1. Sr2Ga3Al (space group P-6m2), neutral Sr vacancy, 24-atom cell: DFT-PBEsol electronic DOS in a window of about ±0.4 eV centered on the Fermi energy 0.567 states/eV per atom
2. Hg4SSe3 (space group Pmm2, no. 25), As-for-Se substitution (site 1 of 2), 1-in-12 replacement: DFT-PBEsol substitutional energy 1.1 eV
3. MoRuAl (space group I4mm), (110) surface, 8.3 Å film: r2SCAN+SOC vacuum work function 4.6 eV
4. Bi3SbSTe5 (space group Cm, no. 8), neutral Te monovacancy (site 3 of 5), supercell of 30 atoms: r2SCAN+D3(BJ) calculated widest gap in the density of states around E_F 0.330 eV, calculated E_LUMO − E_HOMO 0.211 eV
5. Ga5InSc6 (space group Immm, no. 71), neutral Sc on the Ga site (site 2 of 3), supercell of 24 atoms: WC electronic DOS in a window of about ±0.4 eV centered on the Fermi energy 0.781 states/eV per atom
6. Zn3Cd4SeS6 (space group C2, no. 5), middle impurity pair: HISS (remark: doubtful: it includes the strain energy of another functional's geometry) pair association energy (negative favors association) 0.005 eV
7. Cd4TeS2Se (space group Cm): DFT-PBEsol V/N 28 A^3/atom
8. Au2Ba4AsP (space group P2/m, no. 10), neutral As monovacancy, supercell of 32 atoms: DD-RSH-CAM (remark: doubtful: the k-mesh, or the interpolation on it, may be too coarse) total spin moment m_s of the cell 3 μ_B, largest atomic spin magnetic moment 0.098 μ_B